First-principles data

compound, space group, system, functional, remark, result
ordered Cd₀.₂₅Zn₀.₇₅O, #156, -, LDA, -, lowest optical phonon at the zone centre (negative if imaginary) 44.02 cm⁻¹
Cs₂HF, #166, "+2.4% uniaxial strain along [0001], other dimensions held", PET-OMAD-S+D3(BJ) (machine-learned potential), -, lowest optical phonon at the zone centre (negative if imaginary) 41.53 cm⁻¹
CuTe, -, "2D form, +0.5% biaxial strain in its plane", PBEsol, -, lowest optical phonon at the zone centre (negative if imaginary) 69.61 cm⁻¹
Zn₃SSeTe, #156, -, SevenNet-0 (machine-learned potential), -, lowest optical phonon at the zone centre (negative if imaginary) 41.64 cm⁻¹
ordered In₀.₄Ga₀.₆As₀.₆P₀.₄, #160, -, PET-OMat-S (machine-learned potential), -, lowest optical phonon at the zone centre (negative if imaginary) 39.62 cm⁻¹
ordered Mg₀.₂₅Cd₀.₅Zn₀.₂₅O, #6, -, SevenNet-0 (machine-learned potential), -, lowest optical phonon at the zone centre (negative if imaginary) 66.43 cm⁻¹
RuRhAl2, Fm-3m, -, MACE-MPA-0 (machine-learned potential), -, lowest optical phonon at the zone centre (negative if imaginary) 206.4 cm⁻¹
BiZnK₄As, #160, -0.5% biaxial strain in the (10-10) plane, PBE, -, lowest optical phonon at the zone centre (negative if imaginary) 24.64 cm⁻¹
ordered Al₀.₇₅Ga₀.₂₅N, #221, at 16 GPa, PET-OMat-S (machine-learned potential), -, lowest optical phonon at the zone centre (negative if imaginary) 228.2 cm⁻¹
ordered Mg₀.₅Zn₀.₅SnO₃, #146, at 6 GPa, PBEsol, -, lowest optical phonon at the zone centre (negative if imaginary) 137.8 cm⁻¹; mean electronic relative permittivity 4.232; long-wavelength refractive index (mean over directions) 2.057; birefringence (extraordinary less ordinary index) -0.079
Sn₂InCu, #187, -, MACE-MPA-0 (machine-learned potential), -, lowest optical phonon at the zone centre (negative if imaginary) 41.65 cm⁻¹
TiSiC2, P3m1, +3% biaxial strain in the (0001) plane, PBEsol, -, lowest optical phonon at the zone centre (negative if imaginary) 117.5 cm⁻¹; mean electronic relative permittivity 12.80; long-wavelength refractive index (mean over directions) 3.578
Al₅GaN₆, #146, -, SevenNet-l3i5 (machine-learned potential), -, lowest optical phonon at the zone centre (negative if imaginary) 197.7 cm⁻¹
ordered Ge₀.₄Si₀.₆, #166, -, PET-OMat-S (machine-learned potential), -, lowest optical phonon at the zone centre (negative if imaginary) 58.18 cm⁻¹
Ga₃SbN₄, #215, -, GFN1-xTB (tight binding), -, lowest optical phonon at the zone centre (negative if imaginary) 83.85 cm⁻¹
In₃Cu₂, #12, -, PBEsol, -, lowest optical phonon at the zone centre (negative if imaginary) 36.23 cm⁻¹
ordered Li₃OCl₀.₅Br₀.₅, #123, -, PBEsol, -, lowest optical phonon at the zone centre (negative if imaginary) 111.9 cm⁻¹; mean electronic relative permittivity 3.464; long-wavelength refractive index (mean over directions) 1.861; birefringence (extraordinary less ordinary index) -0.004
MoWAl, #107, -, PBEsol, -, lowest optical phonon at the zone centre (negative if imaginary) 166.9 cm⁻¹
ordered Sn₀.₅Ge₀.₅, #186, -, PBE, -, lowest optical phonon at the zone centre (negative if imaginary) 38.21 cm⁻¹
chalcopyrite AgInSe2, I-42d, -, PBEsol, -, lowest optical phonon at the zone centre (negative if imaginary) 25.92 cm⁻¹
ordered Sn₀.₁₂₅Si₀.₈₇₅, #215, +0.5% uniaxial strain along [110], PET-OMat-S (machine-learned potential), -, lowest optical phonon at the zone centre (negative if imaginary) 98.30 cm⁻¹
cuprite Cu₂O, -, +4.5% uniaxial strain along [110], PBEsol, -, lowest optical phonon at the zone centre (negative if imaginary) 59.31 cm⁻¹
ordered W₀.₅Mo₀.₅S₂, #187, +0.5% uniaxial strain along [0001], GFN1-xTB (tight binding), doubtful: it relaxed to a cell whose proportions differ from the given one's by over 8%, lowest optical phonon at the zone centre (negative if imaginary) 21.74 cm⁻¹
TiO2, P3221, +0.8% biaxial strain in the (0001) plane, PW91, -, lowest optical phonon at the zone centre (negative if imaginary) 11.90 cm⁻¹